monoclinic HfO₂, F_O-F_O pair, charge -1, spin 1/2, on the O site with 3 Hf at a mean 2.08 Å and the O site with 3 Hf at a mean 2.08 Å, about C1 symmetry, nucleus: Hf with 6 O at 2.03 to 2.34 Å, 3.08 Å from the atom with the most spin | PBEsol on HSE06 geometries | net spin within the atom's Voronoi cell: 0.151 electrons
3C-SiC [#216], O_C, 3C polytype, charge +1, spin 1/2, about Td symmetry, nucleus: C with 4 Si at 1.88 to 1.89 Å, 3.59 Å from the atom with the most spin, mean of 6 alike | r2SCAN on HSE06 geometries (remark: the cell is far too small for this state) | net spin within the atom's Voronoi cell: 0.003 electrons
beta-Si3N4 [P63/m], vacancy of N, charge +2, spin 1/2, on the N site with 3 Si at a mean 1.73 Å, about Cs symmetry, nucleus: Si with 3 N at 1.68 Å, with the most spin | hybrid DFT (HSE06) (remark: this charge is never the stable one) | net spin within the atom's Voronoi cell: 0.214 electrons | net s-electron spin within the atom's projector augmented-wave sphere: 0.011 electrons | PAW-sphere p spin population of the atom: 0.037 electrons | d contribution to the site's PAW-sphere spin magnetisation: 0.011 electrons
zinc-blende SiGe, Vac_Si-B_Si pair, an ordered alloy, charge 0, spin 1/2, about Cs symmetry, nucleus: Si with 4 Ge at 2.40 to 2.41 Å, 6.11 Å from the atom with the most spin, mean of 2 alike | DD-PBE0 on HSE06 geometries | net spin within the atom's Voronoi cell: 0.019 electrons
diamond cubic Si [#227], Co_Si, charge -2, spin 3/2, about Td symmetry, nucleus: Si with 4 Si at 2.35 to 2.36 Å, 5.94 Å from the atom with the most spin, mean of 12 alike | r2SCAN on HSE06 geometries (remark: sensitive to the k-mesh) | net spin within the atom's Voronoi cell: 0.018 electrons
wurtzite GaN [#186], Vac_Ga-B_Ga pair, charge -1, spin 1, about C1 symmetry, nucleus: Ga with 4 N at 1.92 to 1.95 Å, 3.98 Å from the atom with the most spin | DD-PBE0 on HSE06 geometries | net spin within the atom's Voronoi cell: -0.002 electrons
α-quartz SiO₂, F_O-As_Si pair, charge +1, spin 1/2, about C1 symmetry, nucleus: F with 1 Si at 1.58 Å, part of the defect, 2.97 Å from the atom with the most spin | PBEsol on HSE06 geometries (remark: this charge is never the stable one) | net spin within the atom's Voronoi cell: 0.002 electrons
zinc-blende InP [#216], O_P, charge 0, spin 1/2, about Td symmetry, nucleus: P with 4 In at 2.56 Å, 7.23 Å from the atom with the most spin, mean of 12 alike, the lower in isotropic coupling's size of 2 such | hybrid DFT (HSE06) | net spin within the atom's Voronoi cell: 0.001 electrons
C [Fd-3m], Al on C's site, charge 0, spin 1/2, about C3v symmetry, nucleus: C with 3 C at 1.50 to 1.52 Å and 1 Al at 1.77 Å, 2.92 Å from the atom with the most spin, mean of 3 alike | r2SCAN on HSE06 geometries | net spin within the atom's Voronoi cell: 0.029 electrons
zircon-type HfSiO₄, Vac_Si, charge -1, spin 1/2, about C1 symmetry, nucleus: Si with 4 O at 1.63 Å, 2.91 Å from the atom with the most spin | PBEsol on HSE06 geometries | net spin within the atom's Voronoi cell: 0.000 electrons
InGaZnO₄ [#10], N_O-F_O pair, Ga and Zn ordered in rows, charge +1, spin 1/2, on the O site with 2 Ga and 2 Zn at a mean 2.03 Å and the O site with 3 In and 1 Zn at a mean 2.12 Å, about Cs symmetry, nucleus: F with 1 Zn at 2.20 Å and 3 In at 2.29 to 2.30 Å, part of the defect, 2.86 Å from the atom with the most spin | hybrid DFT (HSE06) | net spin within the atom's Voronoi cell: 0.007 electrons | PAW-sphere p spin population of the atom: 0.005 electrons
sinoite (Si₂N₂O), Hᵢ-Al_Si pair, charge +1, spin 1/2, about C1 symmetry, nucleus: Si with 1 O at 1.60 Å and 3 N at 1.70 to 1.77 Å, 1.77 Å from the atom with the most spin | DD-PBE0 on HSE06 geometries | net spin within the atom's Voronoi cell: -0.006 electrons